Computed values

Formula, System, Theory, Remark, Result
clean Si(001)-2×1, "band of the antisymmetric Sn-H stretch of SnH3 bonded to Si (one mode per cell) at the reacting site after the step SnH4(g) → SnH3* + H* (at the two atoms of one dimer (bare Si and bare Si)), 2.4 nm² cell", PBEsol, the product may have lower forms, harmonic wavenumber 1879 cm-1
amorphous SiO2 with 4.1 OH per nm², "band of the rock of CH3 bonded to Si (the highest in wavenumber of 3 such; 3 modes per cell) at the reacting site after the step O-H* + SiMe3(OEt) → O-SiMe3* + EtOH, 1.5 nm² cell", r2SCAN+rVV10, "such values missed their lab check in r2SCAN+rVV10; one small patch, and a learned potential made the glass; the product may have lower forms", harmonic wavenumber (intensity-weighted mean) 866 cm-1; harmonic wavenumber with D in place of H 756 cm-1